First-principles data

With EV93, we obtain for a (101)-oriented surface of Al2BaGe2 in I4/mmm (8.1 Å thick layer) a computed band gap E_g of 0.00 eV.